{"formula": "SnO", "sg": "Pmn21", "case": "[100]–[001] shear strain: +2.4%", "xc": "rVV10", "remark": "without LO-TO splitting", "top zone-centre optical mode [1/cm]": 460}